Calculated properties

[a mean-field microkinetic model on r2SCAN+rVV10//rev-vdW-DF2 (worse than guessing on published processes)] three-step thermal ALD of NiSi on Ni,Si-terminated NiSi (010) (b < a < c) with Ni(CO)4 first, SiHCl3 second and H2 third, doses: 10 Pa for 2 s then 100 Pa for 10 s then 100 Pa for 10 s, with 5 s purges (remark: this model missed its lab check; growth from the precursor alone may be false; the model has no sink for the precursor's carbon, so any that stays limits growth; saturation is unsure, as dense layers rebuild the surface; unlimited, CVD-like growth from an endless supply of gas, off the film's composition, with solid C favoured): net Ni growth per cycle (200 °C) = 300 atoms/nm², net Si growth per cycle (200 °C) = 0.060 atoms/nm²
[TASK on r2SCAN geometries] cubic BN (F-43m) with C/(C+N) = 3.12% (2.7×10²¹ cm⁻³), periodic array of neutral dopants, at the undoped r2SCAN lattice, site symmetry -43m, no spin-orbit coupling (remark: not checked against measurements; another form is close in energy, and other methods may prefer it): Fermi level below the valence band edge = 0.265 eV, Fermi level below the conduction band edge = 5.446 eV
[DFT (r2SCAN)] oxygen vacancy with an added hydrogen atom near the interface of orthorhombic Hf0.5Zr0.5O2(100) deposited on amorphous SiO2, 5.9 Å into the orthorhombic Hf0.5Zr0.5O2 from interface 1 (remark: one site in one model; the same calculation in HSE06 missed its lab check): transition level above valence band of orthorhombic Hf0.5Zr0.5O2 (+1/-1) = 4.05 eV
[DD-PBE0 on r2SCAN geometries] extra Sb atom in amorphous phosphosilicate with eight Si per P, charge +3, Fermi level at mid-gap, mean over cells' lowest sites (remark: not checked against measurements; the glass is a bond-switching model): solution energy (against a free Sb atom) = 2.16 eV
[LAK on r2SCAN geometries] amorphous InGaZnO4, O atom (bonded to 1 In, 1 Ga and 2 Zn; 2.92 Å from the defect) at an O vacancy with one H 4.2 Å away (charge -1; as H on metal; the missing O was bonded to 2 In, 1 Ga and 1 Zn; the metals nearest to the vacant site are In at 1.6 Å, In at 2.0 Å, Zn at 2.2 Å, Ga at 3.3 Å and Ga at 3.4 Å) (remark: such values missed their lab check; a learned potential made the glass; metals trap two of the electrons, and in HSE06 such forms are almost never as stable as charge +1): quadrupole coupling C_Q of ¹⁷O = 2.01 MHz
[HISS] Cl occupying the oxygen site in amorphous 1:3:2 In-Ga-Zn oxide, at an O site originally bonded to Ga at 1.82 Å, Zn at 1.99 Å, Zn at 2.00 Å, Zn at 2.02 Å (remark: a learned potential made the glass; not checked against measurements; one site in one model): Fermi level, counted upwards from the conduction band minimum, at which the ion takes two electrons and parts into a neutral O vacancy and a distant ion (charge +1) = -0.38 eV
[rev-vdW-DF2] scission of surface-bound C2H5 into surface-bound CH3 and CH2 on Rh(100): C-C distance in the transition state (breaking bond) = 1.97 Å, magnitude of the transition state's imaginary frequency (rigid slab) = 534 cm-1, net Bader charge on the adsorbate in the transition state = -0.17 e, zero-point correction to the forward barrier = -0.07 eV
[r2SCAN+rVV10] SnS2-supported HfSSe layer (S-Hf-Se bottom to top) under the AbC AbC → AbC BcA sliding transition, sites lettered from the bottom, anions in capitals, strained to a common lattice (remark: not checked against measurements): lattice constant = 3.671 Å, biaxial strain of the SnS2 layer = 0.43 %, biaxial strain of the HfSSe (S-Hf-Se from the bottom) layer = -0.43 %, magnitude of the electrostatic potential step across a lone HfSSe layer on this lattice = 0.047 V, change in the electrostatic potential step (vacuum above minus below) = 14.9 mV, switchable 2D polarization (half the magnitude of the change in the vertical dipole per area) = 0.066 pC/m
[DFT (PBEsol)] magnesium cluster containing 5 atoms on alpha-cristobalite SiO2(101), single silanol density 4.9 per nm², unreacted with the surface (remark: the same calculation in r2SCAN+rVV10 missed its lab check; may include a change of the surface itself): energy of the heaped or upright form less the flat-lying form = -0.82 eV
[hybrid DFT (HSE06)] Si, N–Se defect pair (NSi–SeSi), charge 0, spin 1/2, about C3v symmetry, nucleus: N with 3 Si at 1.83 Å, part of the defect, 4.56 Å from the atom with the most spin (remark: the cell is far too small for this state; sensitive to the k-mesh): principal ¹⁴N hyperfine value (smallest in size) = 22.6 MHz, principal ¹⁴N hyperfine value (middle in size) = 22.6 MHz, principal ¹⁴N hyperfine value (largest in size) = 23.9 MHz, core-polarization part of the isotropic ¹⁴N hyperfine coupling = 0.28 MHz
[transition-state theory on HSE06//r2SCAN+rVV10 with r2SCAN+rVV10's prefactor] isolated Au atom on the clean (10-10) surface of wurtzite-phase ZnO (remark: the same calculation in r2SCAN+rVV10 missed its lab check on barriers): rate per path of hopping in the second easiest direction (25 °C) = 52000 s⁻¹, rate per path of hopping in the second easiest direction (100 °C) = 2e+06 s⁻¹, rate per path of hopping in the second easiest direction (250 °C) = 1.3e+08 s⁻¹, rate per path of hopping in the second easiest direction (400 °C) = 1.3e+09 s⁻¹
[PBEsol on r2SCAN geometries] orthorhombic Ni2Si (space group Pnma), Ge dopant on a Ni site (GeNi), the lowest of the inequivalent sites (remark: not checked against measurements): solution energy (against bulk Ge and bulk Ni) = 2.36 eV
[DFT (r2SCAN)] HfZrO4 (space group Pc), Si on Hf's site next to W on Hf's site, polar orthorhombic phase, Hf and Zr in alternate (001) planes, charge +2, C1 symmetry, local vibrational mode: the 3rd highest of 3 found about its light atoms (remark: may lie within the host's longitudinal optical band): share of the mode's kinetic energy (on the defect's Si) = 0.35, share of the mode's kinetic energy (on an O 1.68 Å from the defect's Si) = 0.25, share of the mode's kinetic energy (on an O 1.69 Å from the defect's Si) = 0.14, share of the mode's kinetic energy (on an O 1.67 Å from the defect's Si) = 0.04
[TASK on r2SCAN+rVV10 geometries] ferroelectric orthorhombic (Pca2_1) Hf0.5Zr0.5O2(111) sandwiched between short-circuited Rh(111) electrodes, 6 cation planes thick, ordered alloy, fcc Rh strained to fit the film, abrupt single-domain model, polarization counted from cubic fluorite, with 1/2 O removed and 1/2 N added for each outermost cation at its top interface, at the top electrode (remark: the same calculation in r2SCAN+rVV10 missed its lab check; includes any change in the interface's bonding): change in the electron barrier on polarization switching (pointing away from the electrode minus toward it) = 0.16 eV
[BEEF-vdW on rescaled rev-vdW-DF2 geometries] Ir in place of one Ru atom 2.3 Å below the Ru(10-11) surface (remark: the same calculation in rev-vdW-DF2 missed its lab check on pure metals): substitution energy (Ir taken from solid Ir, Ru returned to solid Ru) = -0.09 eV, segregation energy (from the like site 4.4 Å deep, negative if this site is favored) = 0.13 eV
[harmonic transition-state theory on rev-vdW-DF2] the reaction COOH* → CO2* + H* on Si-terminated HfSi(210) (axes b < c < a) (remark: this method missed its lab check on barriers): log10 of the forward rate constant in s⁻¹ (200 °C) = 9.1, log10 of the forward rate constant in s⁻¹ (300 °C) = 9.8, log10 of the forward rate constant in s⁻¹ (400 °C) = 10.3, log10 of the backward rate constant in s⁻¹ (300 °C, per site at unit coverages) = 2.4